crystal  symmetry  system  method  remark  defect level E(+1/0) − Ev, hydrostatic strain with ΔV/V₀ = +1.5% [eV]  (+1/0) charge transition level above the VBM at +2% biaxial strain in the (001) plane [eV]
IGZO (InGaZnO₄)  P2/m  Li-W pair (Li_{Zn}–W_{In}), cations ordered, energetically most favourable configuration at each charge  HSE  the supercell may bias an open shell's anisotropy; a charge isn't stable at this strain; not checked against measurements  3.053  2.833